Calculated properties

Ti2V4W3 (P-3m1, trigonal), (10-10) face, 11.3-Å-thick slab / DFT (r2SCAN) / D(E) averaged from about 0.2 eV below to about 0.2 eV above EF: 1.429 states/eV per atom